{"formula": "perovskite-type SrTiO₃ in which hafnium replaces 1 of the titanium atoms in 4 formula units", "case": "(111) film at -2% biaxial strain, space group P1, pseudocubic axes a ≤ b ≤ c, single domain at 0 K and fixed strain", "xc": "r²SCAN+rVV10 with PBEsol's Born charges and ε∞", "remark": "this method missed its lab check; for one orientation of the dopants; the cell is polar, so this may be a frozen ferroelectric's response; omits the quantum motion that keeps real SrTiO3 non-polar", "lowest principal static permittivity": 64.7, "middle principal static permittivity": 168, "highest principal static permittivity": 338}
{"formula": "coherent, periodic (111) multilayer of perovskite-phase SrTiO₃ and SrHfO₃", "case": "alternating 1 and 3 cation layers, zero-stress cell, space group P21/c, pseudocubic axes a ≤ b ≤ c, single domain, 0 K, constant strain", "xc": "DFT (LDA)", "remark": "not checked against measurements; omits the quantum motion that keeps real SrTiO3 non-polar", "lowest principal static permittivity": 34.9, "middle principal static permittivity": 41.1, "highest principal static permittivity": 43.5}
{"formula": "rutile TiO2 with 1 Hf for Ti in 8 formula units", "case": "(101) film clamped to the lattice of IrO2, space group P-1, the ideal rutile cell's axes, single domain at 0 K and fixed strain", "xc": "DFT (LDA)", "remark": "the same calculation in r2SCAN+rVV10 missed its lab check; a very soft mode makes the permittivity uncertain normal to the film; for one orientation of the dopants; undoped rutile TiO2 comes out much too soft", "lowest principal static permittivity": 103, "middle principal static permittivity": 159, "highest principal static permittivity": 427}
{"formula": "coherent, periodic (111) multilayer of perovskite-phase SrTiO₃ and CaTiO₃", "case": "1 and 1 cation planes in turn, stress-free, space group Pmn21, pseudocubic axes a ≤ b ≤ c, single domain at 0 K and fixed strain", "xc": "DFT (LDA)", "remark": "the same calculation in r2SCAN+rVV10 missed its lab check; functionals disagree over twofold along one direction; the cell is polar, so this may be a frozen ferroelectric's response; omits the quantum motion that keeps real SrTiO3 non-polar", "lowest principal static permittivity": 128, "middle principal static permittivity": 215, "highest principal static permittivity": 240}